Simulation summary

CaLuCuS3 (space group Cmcm)
functional: DFT-r2SCAN
hole effective mass (harmonic mean over directions): 0.750 m₀

rhombohedral potassium metaniobate, -4.5% biaxial strain in the (11-20) plane, other dimensions held
functional: DFT (LDA)
remark: doubtful
hole effective mass (harmonic mean over directions): 1.313 m₀

C8H5ClN4 (space group P-1), at 1.5 GPa
functional: DFT (LDA)
hole effective mass (harmonic mean over directions): 2.094 m₀

Cu2C2N2TeSe (space group P3m1)
functional: DFT-r2SCAN
hole effective mass (harmonic mean over directions): 0.450 m₀

AgC4N3 (silver(I) tricyanomethanide) (space group Ima2), +1.6% biaxial strain in the (010) plane, other dimensions held
functional: r2SCAN+D3(BJ)
remark: doubtful
hole effective mass (harmonic mean over directions): 2.908 m₀

ScGeNO2 (space group Imma)
functional: DFT-PBEsol
hole effective mass (harmonic mean over directions): 0.677 m₀

MgInAlTe4 (space group I-4)
functional: DFT-r2SCAN
hole effective mass (harmonic mean over directions): 0.356 m₀
Voigt–Reuss–Hill shear modulus: 15.59 GPa
modulus of elasticity (Hill average): 39.31 GPa
elastic modulus C11: 39.74 GPa
elastic modulus C12: 20.74 GPa

CH3GeNO (space group Pnma)
functional: DFT (LDA)
hole effective mass (harmonic mean over directions): 2.862 m₀

NaLiRaSnS4 (space group I-4)
functional: DFT-r2SCAN
remark: doubtful
hole effective mass (harmonic mean over directions): 1.515 m₀

Pb2CaB2Se6 (space group C2/m)
functional: DFT-PBEsol
hole effective mass (harmonic mean over directions): 0.703 m₀

BiAgSeTe (space group R-3m)
functional: GAM
remark: doubtful
hole effective mass (harmonic mean over directions): 0.453 m₀

scheelite-type barium molybdate(VI)
functional: DFT-HSE06
remark: doubtful
hole effective mass (harmonic mean over directions): 3.366 m₀

NaAu3ZrTe4 (space group P-42m), -3.6% biaxial strain in the (100) plane, other dimensions held
functional: r2SCAN+SOC
remark: doubtful
hole effective mass (harmonic mean over directions): 0.860 m₀

GeSe2 (germanium(IV) selenide) (space group I-42d), +2.4% biaxial strain in the (001) plane
functional: TASK
hole effective mass (harmonic mean over directions): 0.683 m₀

C2H12F6N6Ti (space group C2/m), +2.4% biaxial strain in the (001) plane, other dimensions held
functional: rVV10
remark: doubtful
hole effective mass (harmonic mean over directions): 2.393 m₀

Bi2OS2 (space group P4/nmm), -1.5% biaxial strain in the (001) plane
functional: r2SCAN+D3(BJ)
hole effective mass (harmonic mean over directions): 0.195 m₀
strain energy: 6.421 meV atom⁻¹
average of the two in-plane principal stresses (tension taken as positive): -3.080 GPa

InB2N3 (space group P6_3/m), at 3 GPa
functional: r2SCAN+rVV10
hole effective mass (harmonic mean over directions): 1.564 m₀

wolframite-type magnesium molybdate
functional: DFT-PBEsol
remark: doubtful
hole effective mass (harmonic mean over directions): 2.958 m₀

Sc2Al3BN6 (space group R3), +1% biaxial strain in the (0001) plane
functional: SOGGA
hole effective mass (harmonic mean over directions): 3.077 m₀
strain energy: 1.703 meV atom⁻¹
average of the two in-plane principal stresses (tension taken as positive): 2.671 GPa

GaAl4As2Sb3 (space group I-4m2), -1% biaxial strain in the (001) plane
functional: DFT-r2SCAN
hole effective mass (harmonic mean over directions): 0.201 m₀
strain energy: 1.696 meV atom⁻¹
average of the two in-plane principal stresses (tension taken as positive): -1.014 GPa

skippenite (Bi2Se2Te) (space group R-3m), +1.5% biaxial strain in the (11-20) plane
functional: vdW-DF-cx
hole effective mass (harmonic mean over directions): 0.790 m₀

LaLuAl2O6 (space group P4/mmm)
functional: DFT-r2SCAN
hole effective mass (harmonic mean over directions): 0.839 m₀

K2ZrTiO6 (space group Cm), +1.6% uniaxial strain along [100], other dimensions held
functional: DFT-HSE06
remark: doubtful
hole effective mass (harmonic mean over directions): 4.705 m₀

ZnSnO3 (zinc tin trioxide) (space group Amm2)
functional: DFT-r2SCAN
remark: doubtful
hole effective mass (harmonic mean over directions): 1.490 m₀

C4H12P10S8 (space group P-1), at 2 GPa
functional: N12
hole effective mass (harmonic mean over directions): 0.748 m₀

cotunnite-type cadmium difluoride, +3% biaxial strain in the (010) plane, other dimensions held
functional: BEEF-vdW
remark: doubtful
hole effective mass (harmonic mean over directions): 7.646 m₀

C2ZnN2Se2 (space group P2_1/c)
functional: HSE06+D3(BJ)
remark: doubtful
hole effective mass (harmonic mean over directions): 1.524 m₀

InAlSbAs (space group P3m1)
functional: DFT-r2SCAN
hole effective mass (harmonic mean over directions): 0.135 m₀
Voigt–Reuss–Hill shear modulus: 29.86 GPa
modulus of elasticity (Hill average): 76.15 GPa
elastic modulus C11: 100.0 GPa
elastic modulus C12: 39.14 GPa

Al5Sb3Se3 (space group Pmm2)
functional: HLE17
hole effective mass (harmonic mean over directions): 0.327 m₀

C6H2Cl2O4 (space group P21/c), -2% biaxial strain in the (001) plane
functional: r2SCAN+D3(BJ)
hole effective mass (harmonic mean over directions): 2.909 m₀
strain energy: 0.999 meV atom⁻¹
average of the two in-plane principal stresses (tension taken as positive): -0.684 GPa

SbNSe (space group P2_1/c), -1% biaxial strain in the (001) plane
functional: rev-vdW-DF2
hole effective mass (harmonic mean over directions): 0.260 m₀
strain energy: 0.502 meV atom⁻¹
average of the two in-plane principal stresses (tension taken as positive): -0.099 GPa

Mg3ZnIn2P2N8 (space group P1), on the lattice of Mg3ZnGa2P2N8
functional: AM05
hole effective mass (harmonic mean over directions): 1.227 m₀